First-principles data

crystal, case, method, hole mass (harmonic mean over directions) [m_e], largest spin moment on one atom [μB]
MnCl₂, "free-standing 2D crystal, in the unit cell of MgCl₂", DFT (PBEsol), 1.075, 4.500